Within PBEsol on HSE06 geometries, the P_{Si}–Vac_{C} center in zinc-blende SiC (3C polytype, charge +2, spin 1/2, about C3v symmetry, nucleus: Si with 3 C at 1.84 to 1.86 Å, 3.27 Å from the atom with the most spin, mean of 3 alike) (remark: the isotropic part lacks core polarization) is found to have a Fermi-contact hyperfine coupling a for silicon-29 of -37.3 MHz and an A_dip(²⁹Si) (A∥ = A_iso + 2A_dip) of -7.32 MHz. Within PBEsol on HSE06 geometries, the Ge_{Si}–S_{Si} center in diamond cubic Si (Fd-3m) (charge +1, spin 1/2, about C3v symmetry, nucleus: Si with 4 Si at 2.35 to 2.36 Å, 3.87 Å from the atom with the most spin, mean of 6 alike) (remark: the isotropic part lacks core polarization) is found to have a Fermi-contact hyperfine coupling a for silicon-29 of -4.43 MHz and an A_dip(²⁹Si) (A∥ = A_iso + 2A_dip) of -0.51 MHz.